formula	symmetry	system	method	remark	result
tetragonal Ca₂Sc₂Sb₂P	I4/mmm	neutral point defect V(Sc), 35-atom supercell, elemental reference states	MACE-MPA-0 (machine-learned potential)	-	formation enthalpy 1.39 eV
Nb2Co2In	P4/mbm	(100) surface, 14.0 Å film	MS0	-	electron work function 4.09 eV
tetragonal NbAuAl	I4mm	-	PET-MAD-S 1.6 (machine-learned potential)	-	V/N 16.7 Å3/atom
BaGa	I4/mmm	(100) surface, 7.3 Å film	r2SCAN	-	DOS near EF (about ±0.2 eV) 0.967 states/eV per atom
LaIr2Al2	-	(100) film, about 8 Å thick (on the ordered crystal's own axes)	HSE06	-	electron work function 4.00 eV
Zn2ZrF8	C2/m	(100) surface, 9.4 Å film	HSE06	-	CBM depth below vacuum 2.68 eV
tetragonal AlTiTaO₆	P4₂nm	(100) face, film 9.2 angstroms in thickness	HSE06	-	calculated direct gap Eg,dir 4.188 eV
trigonal BaFeO₆I	P312	neutral point defect Iᵢ, 27 atoms/cell	r2SCAN	not the ground state	total magnetic moment per cell 14 Bohr magnetons; largest on-site spin moment 3.944 Bohr magnetons
tetragonal Pb₂Sn₂S₃Se	P4mm	-	HSE06	-	calculated energy separation between the highest filled and lowest empty states 0.214 eV
monoclinic FeBi₂F₈	C2/m	-	PBEsol+DMFT	-	largest screened d-shell local moment in the paramagnetic phase 3.919 Bohr magnetons; max. d-shell μ_inst 3.929 Bohr magnetons
rhombohedral RaMoF₆	R3̄m	-	PBEsol+SOC	-	largest on-site spin moment 1.667 Bohr magnetons; maximum absolute m_orb over all atomic sites 0.384 Bohr magnetons
monoclinic RbKSb₂S₄	C2	(100) face, film 15.2 angstroms in thickness	TASK	-	CBM depth below vacuum 2.00 eV